Computed values

compound  space group  case  method  remark  result
PtMg₁₁Sr  P1̄  -  r2SCAN  -  lattice parameter a 5.745 Å; lattice constant b 7.726 Å; lattice constant c 7.759 Å
SrMgPd2Ga  I-4m2  (100) surface, 4.2 Å film  r2SCAN+SOC  doubtful  average DOS within approximately ±0.2 eV of the Fermi level 0.447 states/eV per atom
Al₁₁RhCa  P1̄  neutral Al self-interstitial, 26-atom cell  r2SCAN  -  average DOS within approximately ±0.4 eV of the Fermi level 0.367 states/eV per atom
NaPoSe₂  I4₁/amd  (101) slab, 10.7 Å film  HSE06  -  average DOS within approximately ±0.2 eV of the Fermi level 0.126 states/eV per atom
Li4SSe  P4/mmm  (101) surface, 13.4 Å film  vdW-DF2  -  theoretical VBM–CBM gap 2.98 eV
ZnCuScMg  F4̄3m  (110) slab, 4.5 Å film  r2SCAN  -  surface energy γ 1.26 J/m2
Al₂Mo  Cmcm  -  r2SCAN+D3(BJ)  -  average volume per atom 14.8 Å³/atom
Bi₃Pd₂Ba  R3̄m  neutral vacant Pd site (next to 6 Bi), 24-atom cell  LDA  -  average DOS within approximately ±0.4 eV of the Fermi level 0.401 states/eV per atom
Pb₇Se₆Te  C2/m  -  HSE06  -  lattice parameter a 13.91 Å; lattice constant b 6.233 Å; lattice constant c 9.834 Å; mass density 8.075 g/cc; mean nearest-neighbour distance 3.065 Å; β angle of the conventional unit cell 98.13 °
Sn₂Al₃CoSc₃  P6̄2m  (101̄0) slab, 12.0 Å film  PBEsol  -  surface energy γ 1.19 J/m2
InLa₃Ge  Fmmm  -  PBEsol  -  average volume per atom 28.6 Å³/atom
ZrHf₃CN₃  Pm3̄m  As incorporated on the N sublattice, 1 in 12  MS-B86bl  -  ΔE_sub 4.63 eV